Calculated properties

Within r2SCAN, an O atom (bonded to 1 In, 1 Ga and 2 Zn; 2.92 Å from the defect) at interstitial H (charge +1; as a hydroxyl; nearest metals Ga at 2.5 Å, Zn at 2.6 Å, In at 2.8 Å, In at 2.8 Å and In at 3.0 Å) in In-Ga-Zn oxide (amorphous, 2:2:1 metal atomic ratio) (remark: such values missed their lab check; a learned potential made the glass) is found to have an oxygen-17 quadrupolar coupling C_Q of 2.20 MHz and an EFG tensor asymmetry of 0.71.

The reaction [C2H5O]* + MoCl5 → Cl* + [C2H5O]MoCl4* at a full inhibitor layer of ethanol (bound by EtOH → C2H5O* + ½ H2; 4.7 per nm²) on bare Cu(111) (1.48 nm² cell, gas at 10 Pa) was studied in transition-state theory on rev-vdW-DF2//r2SCAN+rVV10 (remark: not checked against measurements; no saddle was found; the products lie above the transition state; with estimated vibrations), where its log₁₀ of the forward reaction rate per surface site (s⁻¹) at 400 °C, back reaction ignored equals 4.1.

Within transition-state theory on rev-vdW-DF2//r2SCAN+rVV10, the reaction [C2H3O2]* + MoCl5 → Cl* + [C2H3O2]MoCl4* at a full inhibitor layer of acetic acid (bound by AcOH + OH* → C2H3O2* + H2O; 3.9 per nm²) on a-Ta$_2$O$_5$ slab with 4.7 surface OH per nm² (1.27 nm² cell, gas at 10 Pa) (remark: not checked against measurements; from a constrained structure, not a true saddle; in the adsorbed product the ligand only bridges to the surface; one patch of a glass that a learned potential made; other bonds change too; the product can fall back, so it assumes a further step that takes 1 s; the slab has a lower form; with estimated vibrations) is found to have a log₁₀ of the net reaction rate per surface site (s⁻¹) at 250 °C, side reactions ignored of -1.4, a log₁₀ of the net reaction rate per surface site (s⁻¹) at 400 °C, side reactions ignored of -4.0 and a log₁₀ of the net reaction rate per surface site (s⁻¹) at 550 °C, side reactions ignored of -5.7.

Within RPBE//rev-vdW-DF2, dmap adsorbed on Ni/Si-terminated NiSi(111) (dmap: 1-dimethylamino-2-propoxide) (remark: the same calculation in rev-vdW-DF2 missed its lab check) is found to have an energy of formation from CH$_4$(g), H$_2$O(g), NH$_3$(g) and H$_2$(g) of 4.93 eV.

Within ωB97M(2) with measured sublimation enthalpies, the reaction Mo((CH3)3CN)2Cl2(g) + 1/2 N2H4(g) → Mo(s) + 2 CH3C(CH2)CH3(g) + H2(g) + 3/2 N2(g) + 2 HCl(g) (remark: the same calculation in ωB97M-V missed its lab check) is found to have a Δ$_r$H(298 K) of 1.31 eV.

Within HSE06 on r2SCAN+rVV10 geometries, sphalerite-structure AlN:Ga (16.7 at.% of cations) (stress-free, one quasi-random Al40Ga8N48 cell) (remark: not checked against measurements) is found to have a valence band edge relative to the wurtzite VBM, with levels aligned at the anions of -0.12 eV and a shift of the conduction band minimum from its wurtzite-phase value, referenced to the anions of -0.76 eV.

Tricarbonyl(trimethylenemethane)ruthenium adsorbed on a full inhibitor layer of 2,2,6,6-tetramethyl-3,5-heptanedione (enol) (bound by Hthd → C11H19O2* + ½ H2; 1.9 per nm²) on clean Ru(0001) (1.57 nm² cell) was studied in r2SCAN+rVV10 (remark: the adsorbed precursor has a lower state, perhaps behind a barrier), where its minimum interatomic distance between H of the adsorbed molecule and C of the inhibitor layer equals 2.67 Å, its z(Ru, precursor) − z(top heavy atom, undisturbed layer) equals 2.3 Å and its Bader charge of the adsorbate equals -0.01 e.

Within RPBE at r2SCAN's lattice, a complex of substitutional Al on the Ga site and a H interstitial defect ($\mathrm{Al_{Ga}}$–$\mathrm{H_{i}}$) in wurtzite GaN (charge +1, Cs symmetry) is found to have a H–N bond length at the defect of 1.015 Å and a mean separation of the defect's aluminum atom from 4 neighbouring nitrogen atoms of 1.883 Å.

Within LAK on r2SCAN geometries, a Zn atom (bonded to 4 O; 3.77 Å from the defect) at an O vacancy (charge 0; the missing O was bonded to 2 In and 1 Ga; nearest metals Ga at 1.1 Å, In at 2.0 Å, In at 3.0 Å, Zn at 3.2 Å and In at 3.6 Å) in a-InGaZnO$_4$ (cooling rate 270 K/ps) (remark: such values missed their lab check; a learned potential made the glass; includes a lasting rearrangement of the glass) is found to have a QCC C_Q for Zn-67 of -30.9 MHz.

The band of the Mo-Cl stretch of Cl bonded to Mo (mixed with the skeletal bend at Mo bonded to Cl, Ge and two O; one mode per cell) at the reacting site after the step Ge-H* + MoO2Cl2 → Ge-MoO2Cl* + HCl on H-saturated Ge(100)-2×1 (two H per dimer, one on each Ge) (1.3 nm² cell) was studied in rev-vdW-DF2 (remark: not checked against measurements; the product may have lower forms), where its out-of-plane IR intensity per cell equals 8.7 km/mol.

The reaction Y-O + H2O → Y-OH + H-O of one molecule with one Y-O bond in Y$_2$Si$_2$O$_7$ in the amorphous state (at one 2.37 Å bond picked as typical, with the attacked Y bonded to 7 O, and the leaving O to 1 Si and 2 Y at angles of 87° and 129° to the bond) was studied in rev-vdW-DF2 on r2SCAN+rVV10 geometries (remark: barely checked against measurements; a learned potential made the glass; other bonds change too; probably about 0.2 eV too low, to judge by coupled cluster on molecules; the search is unsure in glasses with a metal; the attacked bond doesn't fully break), where its energy of the activated complex relative to the free gas and the bare glass equals 1.03 eV.

pseudomorphic Ti/Fe(100) was studied in r2SCAN+rVV10 (remark: this method missed its lab check on wetting), where its energy change per atom on transferring metal from its unstrained bulk to monolayer 1 (negative when it wets) equals -0.39 eV, its ΔE per atom for adding monolayer 2 from unstrained bulk metal equals 0.02 eV, its ΔE per atom for adding monolayer 3 from unstrained bulk metal equals 0.08 eV, its formation energy of the first monolayer per unit area, from the bulk metal and the bare substrate equals -0.76 J m-2, its −E$_{ads}$ per atom for the first monolayer, relative to free atoms (positive = bound) equals 5.26 eV and its energy change per atom on swapping the first monolayer with the substrate's outermost layer equals 0.27 eV.

the reaction Ti(N(CH3)2)2Cl2* → Ti(N(CH3)2)Cl2* + N(CH3)2* on Si-terminated C54-TiSi2(111) precovered with 17.6 Si per nm² (1.36 nm² cell) was studied in rev-vdW-DF2 (remark: this method missed its lab check on clean surfaces' barriers; the surface itself rearranges; the layer rearranges into a lower form than its reference; the layer has a lower arrangement that the search missed; the saddle has no imaginary mode on a rigid slab; counts from the reactant's rearranged layer; the search may have missed a lower arrangement of the layer; DFT didn't follow the whole path), where its activation energy from the adsorbed reactant equals 0.05 eV and its activation barrier for the back reaction starting from separately adsorbed products equals 1.59 eV.

Within HSE06, substitutional Cr on the Si site ($\mathrm{Cr_{Si}}$) in sinoite (Si$_2$N$_2$O) (in its lowest form at each charge) (remark: the supercell may bias an open shell's anisotropy; not checked against measurements) is found to have a (0/-1) charge transition level above the VBM at -1.5% hydrostatic volume change of 3.365 eV, a (0/-1) charge transition level above the VBM at +1.5% hydrostatic volume change of 3.222 eV, a (0/-1) charge transition level above the VBM at -2% biaxial strain in the (001) plane of 3.466 eV, a (0/-1) charge transition level above the VBM at +2% biaxial strain in the (001) plane of 3.130 eV, a Fermi level above E$_V$ at which the stable charge state changes between 0 and -1, at -1% strain under uniaxial stress along [100] of 3.331 eV and a Fermi level above E$_V$ at which the stable charge state changes between 0 and -1, at +1% strain under uniaxial stress along [100] of 3.242 eV.

Within rev-vdW-DF2, the band of the symmetric As-Cl stretch of Cl bonded to As (one mode per cell) at the reacting site after the step AsCl3(g) → AsCl2* + Cl* (at the two atoms of one dimer (bare Si and bare Si)) on Si(001)-(2×1) surface terminated with chlorine except at the reaction site (2.4 nm² cell) (remark: the product may have lower forms) is found to have a mean bond distance of the stretching bonds of 2.201 Å.

Within r2SCAN+rVV10//rev-vdW-DF2, orthorhombic Ru$_2$Si$_3$ is found to have a formation enthalpy at 298 K including harmonic vibrational contributions of -0.629 eV per atom.

Within RPBE-D3(0) on r2SCAN+rVV10 geometries, one H2 molecule on free-standing monolayer h-BN with a divacancy (remark: r2SCAN+rVV10 missed its lab check on the few such cases measured; bonds of the sheet break open; one such state, which may not be the lowest) is found to have an energy relative to the free gas (dissociated and chemisorbed) of -3.45 eV.

Within RPBE-D3//r2SCAN+rVV10, MgCp2 adsorbed on AlN(0001), with NH2 on three in four of the top Al atoms and NH3 on the rest (coverage 1.00 per nm², intact) (remark: not checked against measurements; the slab has an unscreened polarization field) is found to have an adsorption energy E$_{ads}$ (negative = exothermic) of -0.56 eV.

Within RPBE//rev-vdW-DF2, the reaction Sc(Me-amd)3(g) + 2 [AlCl3]2(g) + 4 H2(g) → Al3Sc(s) + Al(Me-amd)Cl2(g) + 2 CH3CHNCH3(g) + 2 HCN(g) + 10 HCl(g) (Me-amd: N,N'-dimethylacetamidinate) (remark: this method missed its lab check, putting depositions too far uphill) is found to have an electronic reaction energy ΔE$_r$ of 14.77 eV, a Gibbs free energy change at 200 °C for gaseous reactants and products each at 1 bar of 8.52 eV, a Gibbs free energy change at 300 °C for gaseous reactants and products each at 1 bar of 7.33 eV and a Gibbs free energy change at 400 °C for gaseous reactants and products each at 1 bar of 6.15 eV.

Within ωB97M-V//r2SCAN+rVV10, the reaction AlCl3(NH3)* + 3 H* (on O) → Al vacancy holding 3 H + AlCl3(NH3)(g) at a top Al atom (originally bonded to 3 O) on bare (0001) surface of α-Al$_2$O$_3$ (1.37 nm² cell) (remark: not checked against measurements; a state may be metastable) is found to have a desorption energy (E$_{des}$) of the etch product of 2.86 eV.

Within PBE0-D3(BJ)//ωB97X-D3(BJ), the gas-phase dissociative ionization e⁻ + Ta(tBu)F4 → Ta(tBu)F3 + F⁺ + 2 e⁻ (remark: not checked against measurements) is found to have an E$_{th}$ (thermochemical, 0 K) of 23.38 eV.

the gas-phase reaction InMe2(O2CH) → InMe2 + O2CH was studied in r2SCAN-D4//PBE0-D3(BJ) (remark: not checked against measurements), where its bond dissociation enthalpy at 298 K equals 414.1 kJ/mol.

Within scalar-relativistic Hartree-Fock, the chlorine–zirconium neutral-atom pair in isolation (lowest electronic state found, classical scattering by the repulsive part of the potential, by centre-of-mass energy) (remark: not checked against measurements) is found to have a diffusion cross section at 100 eV of 4.18 Å², a diffusion cross section at 300 eV of 2.48 Å², a diffusion cross section at 1000 eV of 1.20 Å² and a diffusion cross section at 3000 eV of 0.575 Å².

An O atom (bonded to 1 In and 2 Ga at 1.83 to 2.27 Å) in amorphous ternary oxide containing indium and gallium in a mole ratio of 3 to 1 (defect-free, quenched sample 3) was studied in HSE06 on r2SCAN geometries (remark: such values missed their lab check; a learned potential made the glass), where its oxygen-17 quadrupolar coupling C_Q equals 4.11 MHz.